First-principles data

Compound	System	Theory	Remark	Stable defect charge at EF = 0, with EF measured from the VBM of bixbyite In2O3 [e]	Thermodynamically stable charge state q at EF = Ec of bixbyite In2O3 [e]
complex of one oxygen vacancy and one added nitrogen atom near the boundary between an amorphous Al2O3 film and bixbyite-phase In2O3(001)	distance from interface 1 into the amorphous Al2O3: 0.1 Å	r²SCAN	one site in one model; shallow levels aren't counted; includes a wider rearrangement of the stack	3	-1